Computed values

| Compound | Space group | Method | Result |
|---|---|---|---|
| Pd4Cu5Al | No. 2 | r2SCAN meta-GGA | Vzz(Al) 1.73 ×10²¹ V/m²; Al quadrupolar asymmetry parameter ηQ 0.19; Al quadrupolar coupling magnitude 6.12 MHz; highest NQR transition frequency for Al 1.82 MHz |
| SrRhSi2 | Cmcm | r2SCAN meta-GGA | Vzz(Sr) -6.18 ×10²¹ V/m²; Sr quadrupolar asymmetry parameter ηQ 0.76; Sr quadrupolar coupling magnitude 45.6 MHz; highest NQR transition frequency for Sr 7.22 MHz; Vzz(Rh) 5.92 ×10²¹ V/m²; Rh quadrupolar asymmetry parameter ηQ 0.78 |
| K2Nd2IrO7 | No. 167 | r2SCAN meta-GGA | Vzz(K) -3.59 ×10²¹ V/m²; K quadrupolar asymmetry parameter ηQ 0.00; K quadrupolar coupling magnitude 5.23 MHz; highest NQR transition frequency for K 2.62 MHz |
| Sr2Pd4CuAs3 | No. 115 | r2SCAN meta-GGA | Vzz(Sr) -0.36 ×10²¹ V/m²; Sr quadrupolar asymmetry parameter ηQ 0.34; Sr quadrupolar coupling magnitude 2.62 MHz; highest NQR transition frequency for Sr 0.433 MHz; Vzz(Cu) 2.88 ×10²¹ V/m²; Cu quadrupolar asymmetry parameter ηQ 0.00 |
| BaCa3Pt | No. 31 | r²SCAN+rVV10 | Vzz(Ba) -3.21 ×10²¹ V/m²; Ba quadrupolar asymmetry parameter ηQ 0.75; Ba quadrupolar coupling magnitude 18.3 MHz; highest NQR transition frequency for Ba 9.96 MHz |
| Zr4RuCu | No. 65 | r2SCAN meta-GGA | Vzz(Ru) -3.20 ×10²¹ V/m²; Ru quadrupolar asymmetry parameter ηQ 0.13; Ru quadrupolar coupling magnitude 35.6 MHz; highest NQR transition frequency for Ru 10.7 MHz; Vzz(Cu) -2.66 ×10²¹ V/m²; Cu quadrupolar asymmetry parameter ηQ 0.11 |
| AgCuInF6 | C2/c | r²SCAN+U | Vzz(In) 5.77 ×10²¹ V/m²; In quadrupolar asymmetry parameter ηQ 0.39; In quadrupolar coupling magnitude 108 MHz; highest NQR transition frequency for In 17.7 MHz |
| K2P2O5F2 | No. 15 | r2SCAN meta-GGA | Vzz(F) 16.9 ×10²¹ V/m²; F quadrupolar asymmetry parameter ηQ 0.09 |